the gas-phase dissociative electron attachment e⁻ + Si(O)HBr → SiHBr⁻ + O was studied in CCSD(T)//ωB97X-D3(BJ) (remark: not checked against measurements), where its thermochemical reaction threshold ΔE(0 K) equals 4.69 eV.
the gas-phase DEA reaction SiClBr₂I + e⁻ → SiClBrI + Br⁻ was studied in CCSD(T)//ωB97X-D3(BJ) (remark: not checked against measurements), where its thermochemical reaction threshold ΔE(0 K) equals 0.47 eV.
Within ωB97M-V//ωB97X-D3(BJ), the gas-phase dissociative electron attachment e⁻ + Hguan → CH3CHNHC(N(CH3)2)NCH(CH3)2 + CH3⁻ (parent molecule: N,N'-diisopropyl-N'',N''-dimethylguanidine) (remark: not checked against measurements) is found to have a thermochemical reaction threshold ΔE(0 K) of 3.46 eV.
Within ωB97M-V//ωB97X-D3(BJ), the gas-phase dissociative ionization e⁻ + TaF4(SMe) → TaF4 + SMe⁺ + 2 e⁻ (remark: not checked against measurements) is found to have a thermochemical reaction threshold ΔE(0 K) of 12.41 eV.